r2SCAN run on phosphorus on W sites in the tetragonal WSi₂(110) / Ti-terminated TiN(111) coincidence interface, A = 0.71 nm² per solute, coincidence lattice of 4:9 surface meshes, azimuthal rotation 0.2°, TiN strained by 1.2% and 0.4% (remark: not checked against measurements; an idealized interface, with no sites tried inside the TiN; the conductor would break within itself first) finished: E_seg^FS, substitutional solute from bulk WSi₂ to the WSi₂ fracture surface (negative = bound) = -4.74 eV